r2SCAN meta-GGA predicts that YScSi$_{2}$O$_{7}$ in C2/c (C2 configuration, 33% heteroatomic pairs) has an enthalpy of formation of -3.46 eV/atom.

GGA-PBEsol predicts that MgGe$_{2}$TeO$_{6}$ in Fm-3m has an enthalpy of formation of -1.18 eV/atom.